Compound	System	Theory	Remark	Result
indium gallium oxide (amorphous, 1 In per 5 Ga)	Ga atom (bonded to 4 O; 3.41 Å from the defect) (the higher in coupling of 2 such) at an O vacancy with two H 4.0 and 5.8 Å away (charge +2; as one H on metal and a hydroxyl; the missing O was bonded to 3 Ga; the metals nearest to the vacant site are Ga at 2.1 Å, Ga at 2.2 Å, Ga at 2.6 Å, Ga at 2.8 Å and Ga at 3.0 Å)	HSE06 on r2SCAN geometries	such values missed their lab check; a learned potential made the glass; includes a lasting rearrangement of the glass	quadrupole coupling C_Q of ⁷¹Ga -15.1 MHz
Ga2O3 (amorphous)	Ga atom (bonded to 5 O; 3.48 Å from the defect) at an O vacancy with one H 2.5 Å away (charge -1; as H on metal; the missing O was bonded to 3 Ga; the metals nearest to the vacant site are Ga at 1.1 Å, Ga at 1.6 Å, Ga at 2.5 Å, Ga at 3.1 Å and Ga at 3.4 Å)	r2SCAN	such values missed their lab check; a learned potential made the glass; metals trap two of the electrons	quadrupole coupling C_Q of ⁷¹Ga 13.8 MHz; field-gradient asymmetry η 0.45